* CoMnO$_3$ (R$\bar{3}$): PBE highest magnetic moment on any atom 2.34 μB, J$_s$ 0.00 T, magnitude of the spin polarisation P at the Fermi energy 100 %, energy gain of the FM state over the most stable alternative spin configuration -171 meV per magnetic atom [expt.: saturation magnetisation = 0.161 T (ilmenite, 298 K)]
* Al$_2$V$_3$Mo$_7$O$_{18}$ (P1): r2SCAN+U highest magnetic moment on any atom 1.65 μB, J$_s$ 0.11 T, energy gain of the FM state over the most stable alternative spin configuration -207 meV per magnetic atom